PET-OMat-S+D3(BJ) (machine-learned potential) gives Hf$_{2}$SnSSe$_{5}$ (#8) (+2% uniaxial strain along [010]) a lowest zone-centre optic mode frequency (negative when imaginary) of 42.51 1/cm.